First-principles data

hybrid DFT (HSE06) predicts that FE-phase HfO$_2$ (Pca21) with [Al] = 12.5% of cation sites, compensating [V_O] = 3.12% of O sites and the dopants filling consecutive cation c-planes one by one (stress-free, Hf28Al4O62 cell) (remark: not checked against measurements) has a cell parameter a of 5.249 Å, a cell length b of 5.004 Å and a unit-cell edge c of 5.032 Å.